Calculated properties

When V_As-Sn_Ga in gallium monoarsenide (charge +2, atom: As with 3 Ga at 2.44 to 2.48 Å and 1 Sn at 2.70 Å, 2.7 Å from the defect) is calculated with HSE06 ΔSCF on r2SCAN geometries (remark: such values missed their lab check; one k-point can split like atoms by about 0.3 eV), the As 3d core-level shift relative to the perfect crystal is 0.36 eV.